First-principles data

crystal & case & theory & remark & result \\
\hline
copper solute at the Σ9 (114)[1$\bar{1}$0] coincidence-site-lattice symmetric tilt boundary in bcc molybdenum & one segregated atom for every 0.84 nm² of boundary & RPBE & only its sign in r2SCAN was checked against measurements & solute-induced change in the work of separation per solute atom in the Rice-Wang model, solute staying where cleavage leaves it (negative = embrittling) -0.63 eV \\
CoSi$_2$ (fluorite, C1), Σ11 (113)[1$\bar{1}$0] symmetric tilt GB, Ta on Co site & one segregated atom for every 0.94 nm² of boundary & RPBE & not checked against measurements; the fracture surfaces are metastable & solute-induced change in the work of separation per solute atom in the Rice-Wang model, solute staying where cleavage leaves it (negative = embrittling) 0.54 eV \\
Mo at the Σ5 (210)[001] symmetric tilt grain boundary in fcc Rh & one solute atom per 0.81 nm² & DFT-r2SCAN & only its sign was checked against measurements; the host has moments that may be an artifact & Δ(2γ_int) per solute atom in the Rice-Wang model, solute at its most stable site on either fracture surface (negative = embrittling) -0.15 eV; change in ideal work of separation per area, solute in its most stable free-surface site on either side -0.03 J/m^2 \\
Mo at the [1$\bar{2}$10](10$\bar{1}$1) STGB in hcp Ru (tilt axis [1$\bar{2}$10], boundary plane (10$\bar{1}$1)) & one segregated atom for every 0.66 nm² of boundary & DFT-PBEsol & only its sign in r2SCAN was checked against measurements & solute-induced change in the work of separation per solute atom in the Rice-Wang model, solute staying where cleavage leaves it (negative = embrittling) 0.35 eV \\
Ru in the symmetric tilt Σ3(111)/[1$\bar{1}$0] GB of fcc Cu & one segregated atom for every 0.66 nm² of boundary & DFT-PBEsol & only its sign in r2SCAN was checked against measurements & Δ(2γ_int) per solute atom in the Rice-Wang model, solute at its most stable site on either fracture surface (negative = embrittling) 0.09 eV \\
B at the coincidence interface of Mo(110) with Si-terminated 3C-SiC(111) & one solute atom per 0.84 nm², matched at 6:5 surface cells, rotated by 19.5°, SiC strained by 2.3% and 0.2% & RPBE & the same calculation in r2SCAN missed its lab check; an idealized interface, with no sites tried inside the SiC & ΔW$_{sep}$ per solute atom (Rice-Wang), solute on the Mo fracture surface, negative for embrittlement -0.49 eV \\
substitutional S on Sc sites at the Al$_3$Sc(111)/TiN(111) interface (N-terminated TiN) & one solute per 0.87 nm² of interface, lattice-matched at 1:4 surface cells with a 0° twist, mismatch strain of -3.4% and -3.4% taken up by TiN & DFT-r2SCAN & this method missed its lab check; an idealized interface, with no sites tried inside the TiN; the conductor would break within itself first & solute-induced change in the work of separation per solute atom in the Rice-Wang model, solute on the Al$_3$Sc side after fracture (negative = embrittling) -1.17 eV; W$_{sep}$(segregated) − W$_{sep}$(clean) per unit area, solute on the Al$_3$Sc fracture surface -0.22 J/m^2 \\
NiSi$_2$ (fluorite, C1), Σ11 (113)[1$\bar{1}$0] symmetric tilt GB, S on Si site & one segregated atom for every 0.72 nm² of boundary & RPBE & not checked against measurements & solute-induced change in the work of separation per solute atom in the Rice-Wang model, solute staying where cleavage leaves it (negative = embrittling) -0.35 eV \\